According to PBEsol ΔSCF on HSE06 geometries, an O atom (bonded to 2 Si at 1.63 to 1.64 Å with an angle of 136°; 2.5 Å from the defect's centre; 0.6 Å into the amorphous SiO2 from the Si/SiO2 interface at the channel's upper face) at interstitial H (charge +1; 1.3 Å into the amorphous SiO2 from the Si/SiO2 interface at the channel's upper face) in a stack of Si(001)/SiO₂/HfO₂ stack (remark: atoms' shifts narrowly missed their lab check; one small model of the interface; not converged with the cell's size) has a ΔBE (O 1s, same atom, with defect minus without) of 0.04 eV and an O 1s binding-energy shift excluding final-state screening, vs. the same atom with no defect of 0.28 eV.

At the DFT (r2SCAN) level, interstitial-type O defect near the boundary of non-crystalline Al₂O₃ on non-crystalline InGa₃Zn₂O₈ (1.2 Å into the amorphous Al2O3 from interface 2, bonded to 1 Ga + 1 O + 1 Zn at charge +2, bonded to 2 Al + 1 Zn at charge -2) (remark: one site in one model; the glass itself may hold the carrier; includes a wider rearrangement of the stack; not converged with the cell's size; the same calculation in HSE06 missed its lab check) shows a thermodynamic transition level ε(0/-2) relative to the valence band maximum of amorphous InGa₃Zn₂O₈ of 1.24 eV.

At the rev-vdW-DF2 level, the elementary step MoNF₂* + H* → MoNF* + HF* on β-Mo₂N(001) with mixed Mo/N termination shows a dTS(Mo-F), breaking bond of 3.13 angstrom, a transition-state F–H distance for the bond being formed of 1.13 angstrom, a transition-state imaginary-mode wavenumber with immobile slab atoms, sign dropped of 409 cm⁻¹, a net Bader charge on the adsorbate in the activated complex of -1.04 e and a zero-point energy correction to the forward activation energy of -0.06 eV.

At the rev-vdW-DF2 on r2SCAN+rVV10 geometries level, the reaction Si-CH3 + H2O → Si-OH + CH4 of one molecule with one Si-CH3 bond in organosilicate glass (SiCOH) with one methyl group to three Si (modelled as Si30C10O55H30) (at one 1.83 Å bond picked as typical, with the attacked Si bonded to O at 1.61, O at 1.62, O at 1.64 and C at 1.83 Å, and the leaving C to 3 H and 1 Si at angles of 110°, 111° and 112° to the bond) (remark: barely checked against measurements; the glass is a bond-switching model; probably about 0.2 eV too low, to judge by coupled cluster on molecules) shows a transition state energy ETS (referenced to the free gas and pristine glass) of 1.73 eV and a transition-state energy above the molecule's lowest state beside the bond of 1.99 eV.